Computed values

According to r2SCAN+rVV10//rev-vdW-DF2, the bond-breaking step SiH4* → SiH3* + hydrogen adatom on molybdenum (110) with a preadsorbed (CH3)3CN density of 2.9 nm⁻² (A = 1.75 nm²) (remark: the same calculation in rev-vdW-DF2 missed its lab check on clean surfaces' barriers; an adsorbed state may be short-lived) has a reverse barrier height, E_b,rev, from products at infinite separation on the surface of 0.64 eV.
At the r2SCAN+rVV10//rev-vdW-DF2 level, the reaction MoO2Cl2* → MoO2Cl* + Cl* on Si-terminated tetragonal MoSi2(112) precovered with 12.1 O per nm² (1.24 nm² cell) (remark: the same calculation in rev-vdW-DF2 missed its lab check on clean surfaces' barriers; the surface itself rearranges; the layer rearranges into a higher form than its reference, and a lower one may exist; the layer has a lower arrangement that the search missed; the saddle has no imaginary mode on a rigid slab; may include a further rebuilding of the surface; DFT didn't follow the whole path) shows a reverse barrier height, E_b,rev, from products at infinite separation on the surface of 1.99 eV.
According to RPBE//rev-vdW-DF2, the reaction H2* + Cl* → HCl* + H* on Ru(0001) precovered with 6.9 Cl per nm² (A = 1.02 nm²) (remark: an adsorbed state may be short-lived) has a reverse barrier height, E_b,rev, from products at infinite separation on the surface of 1.26 eV.
At the optB88-vdW//rev-vdW-DF2 level, the reaction Rh(CO)* → Rh* + CO* on Rh(111) precovered with 9.9 AlCl per nm² (A = 1.01 nm²) (remark: the same calculation in rev-vdW-DF2 missed its lab check on clean surfaces' barriers; the layer rearranges into a higher form than its reference, and a lower one may exist; an adsorbed state may be short-lived) shows a reverse barrier height, E_b,rev, from products at infinite separation on the surface of 0.43 eV.